Simulation summary

According to PBE, RuCoNiSi6 (P3m1) has an E_form of -0.38 eV atom⁻¹.
According to PBE+U, Be3TlNiF9 (P-6c2) has an E_form of -3.11 eV atom⁻¹.
At the PBEsol level, Zr3HfO8 (Pmm2) shows an E_form of -3.57 eV atom⁻¹.
According to PBEsol, Ga8P3As5 (R3m) has an E_form of -0.34 eV atom⁻¹.
At the PBE level, NbTaC2 (P-6m2) shows an E_form of -0.48 eV atom⁻¹.
At the PBEsol level, W3MoSe6Te2 (Pm) (remark: doubtful: it includes the strain energy of another functional's geometry) shows an E_form of -0.49 eV atom⁻¹.
In experiments on SiC (phase not stated), the formation enthalpy is -0.325 eV/atom (298 K). At the rSCAN level, 39R-SiC (remark: doubtful: it includes the strain energy of another functional's geometry) shows an E_form of -0.36 eV atom⁻¹.
At the PET-OMat-S (machine-learned potential) level, PbSi5C3Ge3 (P3m1) shows an E_form of 0.46 eV atom⁻¹.
According to rev-vdW-DF2, ZrPbS4 (P3m1) has an E_form of -0.89 eV atom⁻¹.
According to PBEsol, Ru3O4 (Fd-3m) (remark: doubtful: it includes the strain energy of another functional's geometry) has an E_form of -0.42 eV atom⁻¹.
According to PW91, TiNbCo6 (P4/mmm) (remark: doubtful: it includes the strain energy of another functional's geometry) has an E_form of -0.21 eV atom⁻¹.
At the PBEsol level, Ni3In3Sn2 (Pm) shows an E_form of -0.08 eV atom⁻¹.
At the PBE level, NbWSe4 (P-6m2) (remark: doubtful: it includes the strain energy of another functional's geometry) shows an E_form of -0.66 eV atom⁻¹.
According to PBE+D3(BJ), CdZnSnO4 (Pmma) (remark: doubtful: it includes the strain energy of another functional's geometry) has an E_form of -1.45 eV atom⁻¹.
At the PBE level, LaPd5 (P6/mmm) (remark: doubtful: it includes the strain energy of another functional's geometry) shows an E_form of -0.53 eV atom⁻¹.
At the PBEsol level, Ge2SnS2Te (Imm2) shows an E_form of -0.23 eV atom⁻¹.
At the BLYP level, ScTaO4 (P-4m2) (remark: doubtful: it includes the strain energy of another functional's geometry) shows an E_form of -3.23 eV atom⁻¹.
According to PBE, SrBiFeMnO6 (R3) has an E_form of -1.71 eV atom⁻¹.
At the PBE level, Nb5CrRu10C4 (P4/m) shows an E_form of -0.02 eV atom⁻¹.
At the PBEsol level, GaBNP (P3m1) shows an E_form of -0.49 eV atom⁻¹.
At the BLYP level, PbSrIr2O6 (P-6m2) (remark: doubtful: it includes the strain energy of another functional's geometry) shows an E_form of -1.30 eV atom⁻¹.
According to PBEsol, LaTi2BiO6 (R32) has an E_form of -2.70 eV atom⁻¹.
At the PBE level, Mg3HgS4 (P3m1) (remark: doubtful: it includes the strain energy of another functional's geometry) shows an E_form of -1.12 eV atom⁻¹.
At the LDA level, HfGeO4 (P-42_1m) (remark: doubtful: it includes the strain energy of another functional's geometry) shows an E_form of -2.83 eV atom⁻¹.
At the rev-vdW-DF2 level, LiInO2 (P4/mmm) shows an E_form of -1.52 eV atom⁻¹.
At the r2SCAN level, HfTaNb4N6 (Pm) shows an E_form of -1.38 eV atom⁻¹.
At the PBE level, HfGe3O8 (Immm) shows an E_form of -1.98 eV atom⁻¹.
According to PBEsol, LiCuB2C2 (P-3m1) has an E_form of -0.04 eV atom⁻¹.
At the rev-vdW-DF2 level, HfWTe4 (P2/m) shows an E_form of -0.30 eV atom⁻¹.
At the LAK level, ScSn2 (Fd-3m) (remark: doubtful: it includes the strain energy of another functional's geometry) shows an E_form of 0.26 eV atom⁻¹.
According to MACE-MPA-0 (machine-learned potential), LuCuSn (P63mc) has an E_form of -0.57 eV atom⁻¹.
At the PBE level, Ba2ZrTaO6 (P4/mmm) shows an E_form of -3.07 eV atom⁻¹.